Calculated properties

Compound  Symmetry  Case  Method  Remark  Result
AlN  -  Pt substitutional on Al (Pt(Al)), charge +1, spin 1, about C3v symmetry, nucleus: Al with 4 N at 1.87 to 1.89 Å, 3.18 Å from the atom with the most spin, mean of 6 alike  HSE06  -  quadrupole coupling eQVzz/h of ²⁷Al -2.62 MHz; field-gradient asymmetry η 0.78; net spin on the atom (in its Voronoi cell) 0.013 electrons; net p spin on the atom (in its PAW sphere) 0.001 electrons; net d spin on the atom (in its PAW sphere) 0.005 electrons
low-cristobalite SiO2 (101) facet terminated by single silanols at 4.9/nm²  -  surface O atom (bonded to Si, and to Sb of the adsorbate; 0.3 Å below the adsorbate-free surface's top heavy atom) beside the adsorbed product of the step O-SbCl2* + H2S → O-SbCl(SH)* + HCl (earlier: SbCl3 binds at O-H and loses Cl as HCl), at a coverage of 0.61/nm²  r²SCAN ΔSCF on r²SCAN+rVV10 geometries  its lab check passed, but had no case like this; the product may have lower forms  initial-state part of the O 1s shift (relative to the substrate's own line) -0.19 eV
HfO2/SiO2 on a (110)-oriented silicon substrate  -  Hf atom (bonded to 6 O at 1.95 to 2.33 Å; 3.3 Å from the defect's centre; 3.3 Å into the amorphous HfO2 from the SiO2/HfO2 interface nearest the channel's lower face) at an O vacancy (charge 0; 4.8 Å into the amorphous HfO2 from the SiO2/HfO2 interface nearest the channel's upper face) in a stack  HSE06 ΔSCF  atoms' shifts narrowly missed their lab check; one small model of the interface; a final state kept from drawing electrons into an empty level; the frozen core made Hf's shifts 21% too large in test molecules  core-level Hf 4f binding-energy shift (relative to the mean line inside the amorphous HfO2 without the defect) -0.03 eV
H3PO4 attack on a MoO2(OH)-OMoO2OH cluster representing MoO3 with Mo–O bond rupture in aqueous medium  -  no additional explicit H2O molecules, 1 mol/L etchant, path in which the incoming group first binds to the metal  r²SCAN-D4/SMD//B3LYP-D4  this method missed its lab check; the metal has fewer neighbors than in many solids, so may react far more easily than its film; the metal may hold too few waters; ωB97M-V's barriers on metals are below measured ones; forms with a further bridge, which can be much lower, were left out  Gibbs energy barrier at 25 °C (largest rise from the reactants or any minimum reached first) 35.0 kJ/mol; log10 of the Eyring rate per bond in s⁻¹ (25 °C, 1 mol/L of etchant) 6.7
OZn  P63mc  cleavage along the (0001) plane, wurtzite, cleavage between layers spaced by 1.98 Å, complementary Zn- and O-terminated faces  r²SCAN+rVV10 on r²SCAN geometries  not checked against measurements; may depend on the slab's thickness  relaxed work of separation (both faces together, in the 1×1 cell) 4.27 J/m²; rigid work of separation (both faces together, unrelaxed) 4.81 J/m²
NH2/NH-terminated β-Si3N4(0001) (6.0 NH2 nm⁻², 6.0 NH nm⁻²)  -  band of the C-H stretch of CH bonded to two C and Ru (the higher in wavenumber of 2 such; 2 modes per cell) at the reacting site after the step Ru(chd)(CO)3 → Ru(chd)(CO)2* + CO (chd = 1,3-cyclohexadiene), cell area 1.5 nm²  PBEsol  not checked against measurements; the product may have lower forms  infrared intensity (per cell, field normal to the surface) 13 km/mol
thermal ALD of Pt on Pt(111) from Pt(CH3)2(CO)2, then N2H4  -  doses: 10 Pa for 2 s then 100 Pa for 10 s, with 5 s purges  a mean-field microkinetic model on RPBE//rev-vdW-DF2 (worse than guessing on published processes)  this model missed its lab check; the model has no sink for the precursor's carbon, so any that stays limits growth; no sign that the precursor is stable  highest temperature of the ALD window (scanned from 50 to 400 °C) 400 °C
bixbyite In2O3  Ia-3  N on O's site next to a vacancy of O, net spin 0 μB at charge +3 and 1 μB at charge +2, in a metastable form at charge +2  DD-r²SCAN  one charge is never the lowest (negative U); the pair isn't bound at some charges; the host also self-traps holes; such values missed their lab check  vertical emission energy if radiative (hole capture at charge +2) 2.23 eV
IrCl3 adsorbed on Ir(111) with an O precoverage of 9.7 nm⁻²  -  surface cell area 1.03 nm²  optB88-vdW//rev-vdW-DF2  the same calculation in rev-vdW-DF2 missed its lab check on clean surfaces; the layer rearranges into a higher form than its reference, and a lower one may exist; the search may have missed a lower arrangement of the layer  adsorption energy (negative if bound) -2.64 eV
amorphous In-Ga-Zn oxide (In:Ga:Zn = 5:1:3)  -  O atom (neighbours Zn at 1.99 Å (which has 4 O), In at 2.21 Å (5 O), In at 2.26 Å (6 O), In at 2.35 Å (6 O)), defect-free, quenched sample 6, 1 eV broadening, energy scale calibrated to ZnO's measured peak  LAK with a full core hole on r²SCAN geometries  such values missed their lab check; a learned potential made the glass  onset of the O K-edge absorption (where the cross-section reaches 0.25 Mb) 531.31 eV; centroid of the O K-edge absorption (over 528 to 548 eV) 537.88 eV; peak energy of the O K-edge absorption (1st of 3 peaks) 532.8 eV; peak energy of the O K-edge absorption (2nd of 3 peaks) 536.8 eV; peak energy of the O K-edge absorption (3rd of 3 peaks) 543.8 eV
isolated Mn atom adsorbed on 1L-MoS2 at +1.5% biaxial strain  -  -  r²SCAN+rVV10  this method missed its lab check on barriers; may depend on the cell and k-mesh; assumes that the spin changes freely along the path; functionals disagree on its spin  hopping diffusion barrier in the easiest direction 0.272 eV
arsenic at the coincidence interface joining Cu(111) to bcc Ta(110)  -  A = 0.78 nm² per solute, coincidence lattice of 14:10 surface meshes, azimuthal rotation 10.2°, Ta strained by 3.1% and -2.7%  r2SCAN  not checked against measurements; an idealized interface, with no sites tried inside the Ta; the conductor would break within itself first  free-surface segregation energy from a substitutional site in bulk Cu (negative if bound) (solute on the Cu fracture surface) -1.29 eV